Calculated properties

When Co4Fe3Ni [P-6m2] is calculated with MEAM (force field) (remark: doubtful: the cell and its end members may not have kept one structure), the formation energy referenced to the P6̄m2 phases of CoNi and CoFe is -11.39 meV per atom.